Computed values

Formula  Space group  Theory  Remark  Elastic constant C44 [GPa]  Poisson's ratio (Hill average)  Longitudinal speed of sound in a polycrystal [km/s]  Transverse speed of sound in a polycrystal [km/s]  Elastic Debye temperature [K]
tetragonal Eu2InBi5  I4/mmm  PET-OMat-S (machine-learned potential)  not the ground state  17.46  0.361  2.516  1.173  124.9
hexagonal CaRh3Si2  P6/mmm  PET-MAD-S 1.6 (machine-learned potential)  -  96.55  0.244  6.389  3.719  486.6
tetragonal Rh2Pt2Ni3Al7  P4/mmm  MACE-MPA-0 (machine-learned potential)  -  98.43  0.358  5.535  2.604  369.3
BaSn3O4  P-62c  MACE-MPA-0 (machine-learned potential)  -  29.05  0.299  3.360  1.798  220.0
trigonal Sc2CuGa3  P3m1  PET-OMAD-S (machine-learned potential)  -  71.50  0.212  5.355  3.236  416.4
NaLiGeTeO6  R3  SevenNet-l3i5 (machine-learned potential)  -  15.82  0.252  4.787  2.757  394.8
trigonal Nb4Ga2GeC  P-3m1  SevenNet-l3i5 (machine-learned potential)  doubtful: it relaxed to a cell whose proportions differ from the given one's by over 8%  76.96  0.357  5.454  2.568  339.3
rhombohedral MgCdHg2Se4  R3m  PET-MAD-S 1.6+D3(BJ) (machine-learned potential)  -  12.28  0.372  3.285  1.482  163.5